Computed values

| Compound | Symmetry | Method | Refractive index at long wavelengths | Electronic permittivity | Refractive index at 589 nm | Birefringence at long wavelengths | Birefringence at 589 nm | Onset of direct absorption at 1 per μm [eV] |
|---|---|---|---|---|---|---|---|---|
| triclinic In3UBr7 | P1 | r²SCAN+U shifted to the HSE06 gap | 2.14 | 4.58 | 2.35 | 0.087 | 0.183 | 2.03 |